Calculated properties

Q: What does r²SCAN give for CoAsS in Pbca?
A: The incompressibility is 143 GPa.

Task: estimate the r²SCAN result for ScZrN2 in P4/mmm.
Answer: incompressibility 239 GPa

Task: estimate the r²SCAN result for MnSi3P5 in P1.
Answer: incompressibility 120 GPa

Task: estimate the r²SCAN+rVV10 result for sulvanite-type Cu3VSe4.
Answer: incompressibility 43 GPa

Q: What does r²SCAN give for Li2CdCl4 in P4122?
A: The incompressibility is 30 GPa.

Task: estimate the r²SCAN result for Au5CdSi in Cmcm.
Answer: incompressibility 114 GPa

Task: estimate the r²SCAN result for K3Li2Nb5O15 in P4bm.
Answer: incompressibility 119 GPa

Q: What does r²SCAN give for Zr4Ni4GaGe2As in R3m?
A: The incompressibility is 145 GPa.

Task: estimate the r²SCAN+rVV10 result for Rb8In27Sb19 in R3m.
Answer: incompressibility 38 GPa

Task: estimate the r²SCAN result for CsScP2Se6 in P312.
Answer: incompressibility 18 GPa

Q: What does r²SCAN give for NiO2 in R-3m?
A: The incompressibility is 66 GPa.

Q: What does r²SCAN+rVV10 give for BaSr3SnSeS4 in P1?
A: The incompressibility is 44 GPa.